Computed values

Within r²SCAN+rVV10, a single Cu adatom on Ru(0001), with a full layer of H in fcc hollows is found to have a distance to the nearest H atom (at its lowest site) of 1.83 Å, a height above the clean surface's outermost atom (at its lowest site) of 0.96 Å, a Bader charge (at its lowest site) of 0.36 e and a magnitude of its Hirshfeld spin moment (at its lowest site) of 0.00 μB. a single manganese adatom on the hydrogen-terminated (111) surface of silicon (one hydrogen atom per top-layer atom) was studied in r²SCAN+rVV10 (remark: may depend on the cell and k-mesh), where its distance to the nearest H atom (at the easiest hop's saddle) equals 1.74 Å, its height above the clean surface's outermost atom (at the easiest hop's saddle) equals -0.17 Å, its Bader charge (at the easiest hop's saddle) equals 0.64 e and its magnitude of its Hirshfeld spin moment (at the easiest hop's saddle) equals 3.46 μB. Within r²SCAN+rVV10, a single Ru adatom on diamond(111), with one H on each top C atom (remark: it has partly or wholly broken a bond of the surface) is found to have a distance to the nearest H atom (at its lowest site) of 1.59 Å, a height above the clean surface's outermost atom (at its lowest site) of 0.91 Å, a Bader charge (at its lowest site) of 0.39 e and a magnitude of its Hirshfeld spin moment (at its lowest site) of 1.87 μB. a single Co adatom on 4H-SiC(0001), with one H on each top Si atom was studied in r²SCAN+rVV10, where its distance to the nearest H atom (at its lowest site) equals 1.65 Å, its height above the clean surface's outermost atom (at its lowest site) equals -0.12 Å, its Bader charge (at its lowest site) equals 0.09 e and its magnitude of its Hirshfeld spin moment (at its lowest site) equals 1.03 μB.